Al6As5GaP2 [R3m], neutral V_As center (site 3 of 5), 42-atom simulation cell by r2SCANh (remark: doubtful) → calculated width of the largest electronic gap close to EF 0.472 eV, net spin magnetization integrated over the cell 0.500 μ_B, highest spin moment of any atom 0.051 μ_B